With ωB97M-V/SMD//B3LYP-D4, we obtain for the aqueous reaction HF + Hf(OH)(OSiH3)3 → SiH3(OH) + HfF(OH)(OSiH3)2 (undissociated molecules at 1 mol/L in pure water, no explicit solvent) (remark: checked against only a few measurements; the continuum hydrates HF too weakly) a G(products) − G(reactants) at 25 °C of -35.5 kJ mol⁻¹ and a change in electronic energy on reaction of -32.3 kJ mol⁻¹. Calculations on the aqueous reaction H3PO4 + Ge(OH)3(NHGeF3) → P(O)(OH)2(OGeF3) + Ge(OH)3(NH2) (undissociated molecules at 1 mol/L in pure water, no explicit solvent) with DLPNO-CCSD(T)/CBS//B3LYP-D4 plus ωB97M-V/SMD solvation (remark: checked against only a few measurements) yield a G(products) − G(reactants) at 25 °C of 21.1 kJ mol⁻¹. Calculations on the transformation of S(O)₂(OH)(OOH) plus SiH(OH)₂(SiH₃) into H₂SO₄ plus SiH(OH)₂(OSiH₃) under aqueous conditions (undissociated molecules at 1 mol/L in pure water, no explicit solvent) with LC-ωPBE-D3(BJ)/SMD//B3LYP-D4 (remark: checked against only a few measurements) yield a G(products) − G(reactants) at 25 °C of -562.6 kJ mol⁻¹. Calculations on the aqueous reaction S(O)2(OH)(OOH) + SiH(SiH3)2(OSiH3) → H2SO4 + SiH(SiH3)(OSiH3)2 (undissociated molecules at 1 mol/L in pure water, no explicit solvent) with ωB97M-V/C-PCM//B3LYP-D4 (remark: checked against only a few measurements) yield a G(products) − G(reactants) at 25 °C of -551.5 kJ mol⁻¹.